{"compound": "hydroxylated wurtzite ZnO(0001) (5.6 bridging OH/nm²)", "system": "F atom (bonded to Zn of the surface) of intact adsorbed ClF3, coverage 0.92 × 10¹⁴ cm⁻²", "method": "r2SCAN+rVV10", "remark": "the slab has an unscreened polarization field; partly dissociated, with a bond stretched by over 18%; at best metastable, as a reacted form is lower; a bond of the surface opens", "r(F_ads–Zn_surf) [angstrom]": 2.05, "perpendicular height above the outermost heavy atom of the adsorbate-free substrate [angstrom]": 0.5}